Computed values

r2SCAN run on monoclinic ZrTi2Nb6(001) surface (C2/m), thickness t = 14.0 Å finished: work function = 4.48 eV
r2SCAN run on triclinic AgP2F12 (P-1), two-dimensional crystal, 2 ML finished: work function = 9.83 eV
MS1 run on cubic YScZnIn(110) surface (F-43m), thickness t = 10.0 Å finished: work function = 3.77 eV
r2SCAN run on cubic Rb2WBr6(111) surface (Fm-3m), thickness t = 11.9 Å finished: work function = 4.24 eV
WC run on orthorhombic Ca2MgNi2(100) surface (Immm), thickness t = 6.2 Å finished: work function = 2.67 eV
HSE06 run on cubic V2Al3(001) surface (P4_132), thickness t = 10.0 Å finished: work function = 4.20 eV
r²SCAN+D3(BJ) run on monoclinic Ta2Te3 (C2/m), two-dimensional crystal, 1L nanosheet finished: work function = 4.74 eV
HSE06 run on SrPd2Sb (Pnma), (010) surface, 10.6 Å film finished: work function = 3.64 eV